First-principles data

Calculations on a Si atom (bonded to 2 O at 1.60 to 1.90 Å, 1 C at 1.90 Å and 1 Si at 2.44 Å; 1.6 Å from the defect's centre; 0.6 Å into the amorphous SiO2 from the interface) at an O vacancy with added H (charge +1; 0.7 Å into the amorphous SiO2 from the interface) in a stack of 4H-SiC(11$\bar{2}$0) with an overlayer of SiO$_2$ with PBEsol ΔSCF on HSE06 geometries (remark: atoms' shifts narrowly missed their lab check; one small model of the interface; the passivant doesn't stay bonded at the defect; the frozen core made Si's shifts 12% too large in test molecules; includes this model's interface dipole) yield a Si 2p binding energy shift with respect to the average in the interior of defect-free 4H-SiC of 1.95 eV, an initial-state contribution to the Si 2p core-level shift relative to the mean line position inside defect-free 4H-SiC of 1.76 eV and a Si 2p CLS, final-state part (ref. mean line inside defect-free 4H-SiC) of 0.19 eV.